Computed values

With PET-MAD-S 1.6 (machine-learned potential), we obtain for WRuO4 (Cmmm, #65) (-1% isotropic strain within the (010) plane) an energy relative to the unstrained cell of 3.995 meV/atom and a mean in-plane stress, positive in tension of -6.014 GPa.

With BKS (force field), we obtain for SiO2 (P6222, #180) (-1.5% axial strain in the [0001] direction) an energy relative to the unstrained cell of 0.973 meV/atom and a uniaxial stress, positive in tension of -1.473 GPa.

With PET-MAD-S 1.6 (machine-learned potential), we obtain for Li3Al2 (R-3m, #166) (+2% isotropic strain within the (0001) plane) an energy relative to the unstrained cell of 4.989 meV/atom and a mean in-plane stress, positive in tension of 2.340 GPa.

With PET-MAD-S 1.6+D3(BJ) (machine-learned potential), we obtain for BiSb3SeTe5 (Cm, #8) (ε_biax = -3% in the (001) plane, all other strains zero) an energy relative to the unstrained cell of 16.54 meV/atom and a mean in-plane stress, positive in tension of -2.907 GPa.

With r2SCAN+D3(BJ), we obtain for CsSrBr3 (Pnma, #62) (+3% isotropic strain within the (001) plane) (remark: doubtful: it includes the strain energy of another functional's geometry) an energy relative to the unstrained cell of 9.807 meV/atom.

Calculations on RhPt (R-3m, #166) (+1.6% isotropic strain within the (0001) plane) with PET-MAD-S 1.6 (machine-learned potential) yield an energy relative to the unstrained cell of 9.073 meV/atom and a mean in-plane stress, positive in tension of 6.124 GPa.

Calculations on NiAgAl2 (R3m, #160) (ε_biax = +3% in the (0001) plane, all other strains zero) with PBEsol (remark: doubtful) yield an energy relative to the unstrained cell of 19.17 meV/atom.

With PET-OMat-S (machine-learned potential), we obtain for GeSi5N8 (Pm, #6) (+2% [010] uniaxial strain, lateral dimensions fixed) an energy relative to the unstrained cell of 6.379 meV/atom and a uniaxial stress, positive in tension of 9.159 GPa.

Calculations on LiAuSb (P4/nmm, #129) (ε_biax = -3% in the (100) plane, all other strains zero) with MACE-MPA-0 (machine-learned potential) yield an energy relative to the unstrained cell of 12.76 meV/atom and a mean in-plane stress, positive in tension of -3.273 GPa.

Calculations on rutile TiO2 (-3% isotropic strain within the (001) plane) with PBEsol yield an energy relative to the unstrained cell of 23.64 meV/atom and a mean in-plane stress, positive in tension of -12.19 GPa.

With r2SCAN+rVV10, we obtain for InGa3Se3S (P3m1, #156) (+3% axial strain in the [1-100] direction) an energy relative to the unstrained cell of 5.777 meV/atom and a uniaxial stress, positive in tension of 2.457 GPa.

Calculations on GeSi5 (Pm, #6) (under +1.2% shear between [010] and [001]) with MACE-MPA-0 (machine-learned potential) yield an energy relative to the unstrained cell of 0.385 meV/atom and a shear stress of 0.492 GPa.

With MACE-MPA-0 (machine-learned potential), we obtain for wurtzite GaAs (P63mc, #186) (ε_biax = +3% in the (0001) plane, all other strains zero) an energy relative to the unstrained cell of 18.94 meV/atom and a mean in-plane stress, positive in tension of 3.885 GPa.

Calculations on Mg2WB6 (P6/mmm, #191) (+1% isotropic strain within the (0001) plane) with PET-OMat-S (machine-learned potential) yield an energy relative to the unstrained cell of 3.387 meV/atom and a mean in-plane stress, positive in tension of 5.678 GPa.

Calculations on La4S5O (Cm, #8) (-3.6% isotropic strain within the (001) plane) with PBE yield an energy relative to the unstrained cell of 18.01 meV/atom and a mean in-plane stress, positive in tension of -3.145 GPa.

With LDA, we obtain for Ga8As7P (P3m1, #156) (-0.8% isotropic strain within the (0001) plane) an energy relative to the unstrained cell of 1.734 meV/atom and a mean in-plane stress, positive in tension of -1.494 GPa.

Calculations on sphene (CaTiSiO5) (C2/c, #15) (+4.5% isotropic strain within the (100) plane) with PBEsol yield an energy relative to the unstrained cell of 43.31 meV/atom and a mean in-plane stress, positive in tension of 12.49 GPa.

Calculations on MgCdSn2O6 (R3, #146) (-2% isotropic strain within the (0001) plane) with MACE-MPA-0 (machine-learned potential) yield an energy relative to the unstrained cell of 10.34 meV/atom and a mean in-plane stress, positive in tension of -6.687 GPa.

With LDA, we obtain for HgCl (I4/mmm, #139) (+1% isotropic strain within the (100) plane) an energy relative to the unstrained cell of 0.541 meV/atom and a mean in-plane stress, positive in tension of 0.355 GPa.

Calculations on TiCoPtAl (Pmmm, #47) (-1.6% isotropic strain within the (001) plane) with MACE-MPA-0 (machine-learned potential) yield an energy relative to the unstrained cell of 5.965 meV/atom and a mean in-plane stress, positive in tension of -4.471 GPa.

With rigid-ion Morse (force field), we obtain for Li2Si2O5 (Ccc2, #37) (+3% isotropic strain within the (001) plane) an energy relative to the unstrained cell of 11.36 meV/atom and a mean in-plane stress, positive in tension of 4.914 GPa.

Calculations on MgZnO2 (P-4m2, #115) (ε_biax = +1% in the (001) plane, all other strains zero) with rigid-ion Morse (force field) yield an energy relative to the unstrained cell of 1.975 meV/atom and a mean in-plane stress, positive in tension of 2.632 GPa.

Calculations on a sheet of As2Se3 (in-plane uniaxial ε = +2.4%, ⊥ shortest lattice translation, other dimensions kept constant) with MACE-MPA-0+D3(BJ) (machine-learned potential) yield an energy relative to the unstrained cell of 1.261 meV/atom and a uniaxial stress, positive in tension of 0.473 N/m.

With SevenNet-0 (machine-learned potential), we obtain for PdNi3Ge4 (Pm) (+1% uniaxial strain along [010]) an energy relative to the unstrained cell of 0.119 meV/atom and a uniaxial stress, positive in tension of 0.285 GPa.

With PBE, we obtain for Hf2ZrTaO8 (Pmm2, #25) (+0.5% isotropic strain within the (001) plane) an energy relative to the unstrained cell of 0.867 meV/atom and a mean in-plane stress, positive in tension of 2.784 GPa.

Calculations on HfO2 (P42/nmc) (-1% biaxial strain in the (110) plane) with MACE-MPA-0 (machine-learned potential) yield an energy relative to the unstrained cell of 2.884 meV/atom and a mean in-plane stress, positive in tension of -4.229 GPa.

With EAM (force field), we obtain for PtPb4 (P4/nbm) (-2.25% biaxial strain in the (100) plane, other dimensions held) an energy relative to the unstrained cell of 8.270 meV/atom and a mean in-plane stress, positive in tension of -2.178 GPa.

Calculations on SnSi4C5 (I-4m2, #119) (+0.75% isotropic strain within the (001) plane) with PBE yield an energy relative to the unstrained cell of 1.448 meV/atom and a mean in-plane stress, positive in tension of 2.723 GPa.

Calculations on Nb3CN2 (C2/m) (+2.4% uniaxial strain along [001]) with PET-MAD-S 1.6 (machine-learned potential) yield an energy relative to the unstrained cell of 5.961 meV/atom and a uniaxial stress, positive in tension of 7.223 GPa.

Calculations on K4ZnBiAs (R3m, #160) (-0.5% isotropic strain within the (10-10) plane) with r2SCAN yield an energy relative to the unstrained cell of 0.210 meV/atom and a mean in-plane stress, positive in tension of -0.169 GPa.

With PET-OMAD-S (machine-learned potential), we obtain for Au4Ag (C2/m) (+1% uniaxial strain along [010]) an energy relative to the unstrained cell of 0.424 meV/atom and a uniaxial stress, positive in tension of 0.752 GPa.

Calculations on BaTiO3 (Amm2) (+1% uniaxial strain along [010]) with PBE yield an energy relative to the unstrained cell of 0.526 meV/atom and a uniaxial stress, positive in tension of 1.524 GPa.